Simulation summary

## Ni4Zn (R-3m, No. 166), (10-11) surface, film 8.6 angstroms in thickness
HISS results
remark: doubtful: the cells may be in different spin or electronic states, so their differences needn't come from the stated change
total magnetic moment per atom: 0.72 Bohr magnetons per atom

## Ta2Nb5 (C2/m, No. 12)
DFT (r2SCAN) results
length of lattice vector a: 9.907 Å
cell parameter along the b axis: 4.674 Å
cell parameter along the c axis: 5.475 Å